Simulation summary

| crystal | symmetry | case | functional | remark | result |
|---|---|---|---|---|---|
| VKCl6 | #216 | -1% strain applied along the [111] axis | DFT (r2SCAN) | - | strain energy per atom 0.221 meV per atom; uniaxial stress σ (positive in tension) -0.166 GPa |
| Pd7Ge | #225 | under biaxial strain of +2.4% in the (001) plane | GFN1-xTB (tight binding) | - | strain energy per atom 1.008 meV per atom; half-trace of the in-plane stress tensor (compression negative) 0.938 GPa |
| HgLaSbS | #166 | (0001) biaxial strain, ε∥ = -3.6%, ε⊥ = 0 | DFT (r2SCAN) | - | strain energy per atom 35.69 meV per atom; half-trace of the in-plane stress tensor (compression negative) -5.815 GPa |
| Ti4CaSrO10 | #1 | under biaxial strain of -3% in the (100) plane | rigid-ion Morse (force field) | - | strain energy per atom 18.12 meV per atom; half-trace of the in-plane stress tensor (compression negative) -7.590 GPa |
| Ni2CoMn | #47 | (001) biaxial strain, ε∥ = +1.5%, ε⊥ = 0 | MACE-MPA-0 (machine-learned potential) | - | strain energy per atom 6.857 meV per atom; half-trace of the in-plane stress tensor (compression negative) 6.219 GPa |
| U2KTe6 | #71 | +0.75% strain applied along the [001] axis | SevenNet-l3i5 (machine-learned potential) | - | strain energy per atom 0.138 meV per atom; uniaxial stress σ (positive in tension) 0.164 GPa |
| Cu3YLa2O6 | #12 | under biaxial strain of +1.5% in the (001) plane | SevenNet-l3i5 (machine-learned potential) | - | strain energy per atom 2.381 meV per atom; half-trace of the in-plane stress tensor (compression negative) 1.478 GPa |
| La3RuGa | Fmmm | +4.5% shear strain between [001] and [100] | PET-MAD-S 1.6 (machine-learned potential) | - | strain energy per atom 2.031 meV per atom; shear stress 0.563 GPa |
| TiSn2Se6 | - | sheet, +1% biaxial strain in its plane | PET-OMat-S (machine-learned potential) | - | strain energy per atom 1.736 meV per atom; average in-plane stress (tensile positive) 0.652 N/m |
| GaB2As3 | #186 | (0001) biaxial strain, ε∥ = +1%, ε⊥ = 0 | PET-OMat-S (machine-learned potential) | - | strain energy per atom 2.198 meV per atom; half-trace of the in-plane stress tensor (compression negative) 2.059 GPa |
| TiHfS3Se | #6 | (100) biaxial strain, ε∥ = +1.5%, ε⊥ = 0 | r²SCAN+D3(BJ) | - | strain energy per atom 4.726 meV per atom; half-trace of the in-plane stress tensor (compression negative) 2.501 GPa |
| Al8Fe4La | #139 | under biaxial strain of -0.75% in the (001) plane | DFT (PBEsol) | - | strain energy per atom 1.691 meV per atom; half-trace of the in-plane stress tensor (compression negative) -2.308 GPa |
| Ta6W5Nb | Immm | -1.5% biaxial strain in the (001) plane | hybrid DFT (HSE06) | doubtful | strain energy per atom 7.886 meV per atom |
| Zn2Pt3V | #123 | under biaxial strain of -0.8% in the (001) plane | SevenNet-l3i5 (machine-learned potential) | - | strain energy per atom 1.305 meV per atom; half-trace of the in-plane stress tensor (compression negative) -1.818 GPa |
| boron antimonide | #136 | [110], [001] shear strain component = +3.6% | PET-OMAD-S (machine-learned potential) | - | strain energy per atom 4.303 meV per atom; shear stress 2.065 GPa |
| ZnHgSeTe | #31 | +0.5% strain applied along the [100] axis | Stillinger-Weber (force field) | - | strain energy per atom 0.098 meV per atom; uniaxial stress σ (positive in tension) 0.230 GPa |
| Ag4TiMg | #65 | +1.5% strain applied along the [100] axis | MACE-MPA-0 (machine-learned potential) | - | strain energy per atom 1.776 meV per atom; uniaxial stress σ (positive in tension) 2.122 GPa |
| Ni3CoSi4 | #146 | under biaxial strain of +1% in the (11-20) plane | MACE-MPA-0 (machine-learned potential) | - | strain energy per atom 2.101 meV per atom; half-trace of the in-plane stress tensor (compression negative) 3.028 GPa |
| ScHf2N | #194 | under biaxial strain of +1.5% in the (10-10) plane | PET-MAD-S 1.6 (machine-learned potential) | - | strain energy per atom 6.444 meV per atom; half-trace of the in-plane stress tensor (compression negative) 3.792 GPa |
| Sn2Ni3Co | #164 | under biaxial strain of -1.2% in the (0001) plane | PET-OMat-S (machine-learned potential) | - | strain energy per atom 4.620 meV per atom; half-trace of the in-plane stress tensor (compression negative) -4.504 GPa |
| Mg4CaSrO6 | #12 | under biaxial strain of +0.5% in the (001) plane | DFT (r2SCAN) | - | strain energy per atom 0.445 meV per atom; half-trace of the in-plane stress tensor (compression negative) 1.449 GPa |
| stannite-type SnHgCu2S4 | - | under biaxial strain of -3% in the (001) plane | PET-OMat-S (machine-learned potential) | - | strain energy per atom 8.901 meV per atom; half-trace of the in-plane stress tensor (compression negative) -2.196 GPa |
| zirconium pentatelluride | #63 | (001) biaxial strain, ε∥ = -3%, ε⊥ = 0 | SCAN+rVV10 | - | strain energy per atom 12.52 meV per atom; half-trace of the in-plane stress tensor (compression negative) -2.144 GPa |
| Sn2Ge2SeTe3 | #6 | +1.6% strain applied along the [010] axis | rev-vdW-DF2 | - | strain energy per atom 0.884 meV per atom; uniaxial stress σ (positive in tension) 0.626 GPa |